Computed values

* bismuth palladium oxide (BiPd3O6) (space group Cmmm): DFT (r2SCAN) Fermi-level density of states g(EF) in the presence of SOC 0.24 per eV per atom
* sodium barium gallium sulfide (NaBaGaS3) (space group Pnma): r2SCAN+SOC spin splitting of the valence band 0.00 meV, spin-splitting coefficient αVB 0.00 eV Å, conduction-band spin splitting 0.00 meV, spin-splitting coefficient α for conduction electrons 0.00 eV Å
* YNiZn4 intermetallic (space group Pmma): DFT (r2SCAN) wavelength at the reflectance minimum 580 nm, reflectivity at the dip 51 %
* cobalt palladium platinum oxide (CoPdPt2O6) (space group Cmmm): r2SCAN+U Bader volume averaged over Co sites 9.8 Å³, Bader volume averaged over Pd sites 15.3 Å³, Bader volume averaged over Pt sites 13.1 Å³, Bader volume averaged over O sites 10.0 Å³
* potassium strontium copper bromide (KSrCuBr4) (space group P21/m): r2SCAN+rVV10 energy above the convex hull 29 meV/atom, atomization energy per atom 3.54 eV atom⁻¹, density 4.08 g/cm3
* Pd3NiTiHf2As4 (space group Pm): hybrid DFT (HSE06) calculated band gap with SOC 0.00 eV
* BiHSe2O6 (space group Cc): r2SCAN+rVV10 effective mass of electrons in the layer plane 1.3 mₑ, electron DOS mass mde 3.7 mₑ, effective conduction band density of states (300 K) 1.8e+20 cm^-3, energy distance from the lowest conduction band to the next 0.19 eV, hole mass 3.6 mₑ, effective hole mass in the layer plane 2.5 mₑ
* C8H10Cu2F4N4O2 (space group P21/c): r2SCAN+rVV10 N 2p orbital occupancy per atom 3.2, barycentre of the filled part of the N 2p band referenced to the valence band edge Ev -5.18 eV, H 1s orbital occupancy per atom 0.5, barycentre of the filled part of the H 1s band referenced to the valence band edge Ev -7.15 eV, F 2p orbital occupancy per atom 5.7, barycentre of the filled part of the F 2p band referenced to the valence band edge Ev -3.75 eV